We ran HSE06 on interstitial Ga near the interface of amorphous SiO2 on amorphous InGaZnO4 (model 2) (0.9 Å into the amorphous InGaZnO4 from interface 2, bonded to 5 O at charge +3, bonded to 3 O + 1 Si at charge +1) (remark: one site in one model; a metastable level; includes a wider rearrangement of the stack; not converged with the cell's size; its depth differs with its charge; this method missed its lab check) and found that its +2/+1 trap level above the valence band edge of amorphous InGaZnO4 is 1.07 eV, its EC − Et (+2/+1, a-InGaZnO4) is 1.55 eV, its +2/+1 trap level above the valence band edge of amorphous SiO2 is 1.80 eV and its EC − Et (+2/+1, a-SiO2) is 5.67 eV.

We ran HSE06 on N on O's site near the interface of amorphous Al2O3 on amorphous InGaZnO4 (0.2 Å into the amorphous InGaZnO4 from interface 1) (remark: one site in one model; one charge is only metastable; includes a wider rearrangement of the stack; an unsure charge correction; its depth differs with its charge; this method missed its lab check) and found that its +6/+5 trap level above the valence band edge of amorphous InGaZnO4 is -1.01 eV.